Relaxed structures from a DFT study of interstitial C at the asymmetric 35.4° grain boundary (1 -4 1)/(-11 -4 5) (Σ27) in fcc Ir

They can include metastable forms and reference structures, such as a clean host or a free molecule. Learned potentials proposed many of the starting structures, and made any amorphous part.

The boundary with its guests taken out again (Ir198), relaxed in r2SCAN:
198
Lattice="8.1564 0 -0.0017 2.7188 11.5349 0.0059 0.4588 -1.3585 30.6781" pbc="T T T"
Ir 4.759 9.307 0.274
Ir 7.482 9.307 0.263
Ir 10.22 9.293 0.25
Ir 6.118 4.789 0.619
Ir 3.404 4.806 0.673
Ir 8.825 4.811 0.665
Ir 2.02 0.312 1.109
Ir 4.753 0.328 1.13
Ir 7.481 0.321 1.151
Ir 3.408 7.395 1.64
Ir 6.118 7.368 1.626
Ir 8.834 7.389 1.591
Ir 2.026 2.864 2.007
Ir 4.769 2.864 1.985
Ir 7.452 2.865 1.98
Ir 6.098 9.924 2.523
Ir 8.879 9.91 2.498
Ir 3.426 9.955 2.558
Ir 2.012 5.433 2.904
Ir 4.784 5.445 2.917
Ir 7.468 5.457 2.912
Ir 3.343 0.949 3.383
Ir 6.13 0.958 3.395
Ir 0.689 0.956 3.465
Ir 2.03 8.002 3.9
Ir 7.486 8.024 3.908
Ir 4.776 8.029 3.973
Ir 3.425 3.517 4.184
Ir 8.75 3.514 4.194
Ir 6.112 3.514 4.276
Ir 7.495 10.593 4.62
Ir 10.229 10.596 4.778
Ir 4.742 10.659 4.946
Ir 3.401 6.081 5.046
Ir 8.827 6.084 5.178
Ir 6.156 6.11 5.274
Ir 4.712 1.655 5.515
Ir 7.479 1.647 5.664
Ir 1.951 3.918 6.226
Ir 6.104 8.621 6.236
Ir 3.203 8.476 6.279
Ir 4.841 4.123 6.54
Ir 7.466 4.194 6.528
Ir 8.772 9.68 6.685
Ir 1.816 1.347 6.791
Ir 6.68 11.193 6.923
Ir 9.069 7.305 7.433
Ir 3.112 5.853 7.503
Ir 4.475 10.278 7.726
Ir 7.681 0.249 7.825
Ir 5.426 1.787 8.005
Ir 6.762 6.28 8.236
Ir 3.14 3.229 8.325
Ir 9.055 4.809 8.461
Ir 4.586 7.781 8.566
Ir 10.408 9.255 8.745
Ir 8.167 10.755 8.965
Ir 3.156 0.73 9.122
Ir 0.884 2.162 9.211
Ir 6.804 3.731 9.277
Ir 4.561 5.207 9.517
Ir 2.239 6.743 9.735
Ir 8.102 8.184 9.796
Ir 5.899 9.681 9.994
Ir 0.895 -0.371 10.106
Ir 6.798 1.169 10.239
Ir 4.567 2.641 10.464
Ir 2.263 4.129 10.636
Ir 8.146 5.656 10.766
Ir 5.907 7.117 10.84
Ir 3.63 8.615 11.028
Ir 9.509 10.11 11.188
Ir 4.537 0.075 11.347
Ir 2.254 1.565 11.512
Ir 8.139 3.062 11.607
Ir 5.897 4.57 11.775
Ir 3.63 6.059 11.933
Ir 9.501 7.57 12.119
Ir 7.244 9.052 12.237
Ir 4.983 10.544 12.389
Ir 8.152 0.497 12.54
Ir 5.909 1.998 12.699
Ir 3.634 3.489 12.853
Ir 9.506 4.99 12.996
Ir 7.246 6.491 13.162
Ir 4.99 7.976 13.284
Ir 2.724 9.475 13.447
Ir 5.896 -0.565 13.61
Ir 3.619 0.936 13.754
Ir 1.341 2.432 13.894
Ir 7.257 3.926 14.075
Ir 4.99 5.409 14.197
Ir 2.712 6.916 14.336
Ir 8.61 8.414 14.526
Ir 6.345 9.902 14.665
Ir 1.358 -0.142 14.795
Ir 7.25 1.365 14.972
Ir 4.99 2.849 15.112
Ir 2.717 4.344 15.252
Ir 8.611 5.85 15.427
Ir 6.337 7.345 15.567
Ir 4.078 8.828 15.707
Ir 9.969 10.335 15.884
Ir 4.983 0.291 16.014
Ir 2.718 1.779 16.153
Ir 8.616 3.277 16.342
Ir 6.338 4.784 16.482
Ir 4.071 6.268 16.604
Ir 9.987 7.761 16.785
Ir 7.709 9.257 16.925
Ir 5.432 10.758 17.069
Ir 8.604 0.718 17.232
Ir 6.338 2.217 17.395
Ir 4.081 3.702 17.517
Ir 1.822 5.203 17.683
Ir 7.694 6.704 17.826
Ir 5.418 8.196 17.98
Ir 3.176 9.697 18.139
Ir 6.344 -0.351 18.29
Ir 4.084 1.141 18.441
Ir 1.827 2.624 18.56
Ir 7.698 4.134 18.746
Ir 5.43 5.623 18.904
Ir 3.188 7.131 19.072
Ir 9.074 8.629 19.167
Ir 6.791 10.119 19.332
Ir 1.818 0.084 19.491
Ir 7.698 1.578 19.651
Ir 5.421 3.076 19.839
Ir 3.182 4.538 19.913
Ir 9.065 6.065 20.043
Ir 6.76 7.553 20.214
Ir 4.53 9.025 20.44
Ir 10.433 10.564 20.573
Ir 5.428 0.512 20.684
Ir 3.226 2.009 20.883
Ir 9.088 3.451 20.944
Ir 6.767 4.987 21.162
Ir 4.524 6.462 21.402
Ir 10.443 8.032 21.468
Ir 8.172 9.463 21.556
Ir 3.16 -0.561 21.714
Ir 0.919 0.938 21.934
Ir 6.742 2.413 22.113
Ir 2.273 5.384 22.218
Ir 4.566 3.914 22.443
Ir 8.187 6.964 22.354
Ir 5.902 8.406 22.674
Ir 3.646 9.944 22.854
Ir 6.853 -0.084 22.953
Ir 2.259 2.889 23.246
Ir 8.216 4.341 23.176
Ir 4.648 -1 23.756
Ir 9.511 8.847 23.888
Ir 2.555 0.514 23.994
Ir 6.487 6.071 24.139
Ir 3.862 5.999 24.151
Ir 5.223 1.573 24.443
Ir 8.125 1.718 24.4
Ir 9.377 6.275 24.452
Ir 3.849 8.546 25.015
Ir 6.616 8.538 25.164
Ir 5.172 4.084 25.405
Ir 2.501 4.109 25.501
Ir 7.927 4.112 25.633
Ir 6.585 -0.466 25.733
Ir 1.099 -0.402 25.901
Ir 3.833 -0.399 26.059
Ir 5.216 6.679 26.403
Ir 2.578 6.679 26.485
Ir 7.903 6.676 26.495
Ir 6.552 2.164 26.706
Ir 3.842 2.169 26.771
Ir 9.298 2.192 26.778
Ir 10.638 9.237 27.213
Ir 5.198 9.236 27.284
Ir 7.985 9.244 27.296
Ir 3.86 4.736 27.767
Ir 6.544 4.749 27.762
Ir 9.316 4.76 27.775
Ir 7.901 0.238 28.121
Ir 2.449 0.283 28.181
Ir 5.229 0.269 28.156
Ir 3.876 7.328 28.699
Ir 6.559 7.329 28.694
Ir 9.301 7.33 28.672
Ir 7.92 2.798 29.039
Ir 2.494 2.805 29.088
Ir 5.21 2.825 29.053
Ir 3.847 9.873 29.527
Ir 6.575 9.866 29.549
Ir 9.307 9.882 29.57
Ir 2.502 5.382 30.014
Ir 7.923 5.388 30.006
Ir 5.209 5.405 30.06
Ir 1.108 0.901 30.429
Ir 3.845 0.886 30.416
Ir 6.569 0.887 30.404
